Computed values

* B8F32Mg3Mn (C2/m): r2SCAN+rVV10 shear modulus G 21 GPa, elastic modulus 49 GPa
* La3SSc (P4/nmm): r2SCAN+rVV10 shear modulus G 21 GPa, elastic modulus 55 GPa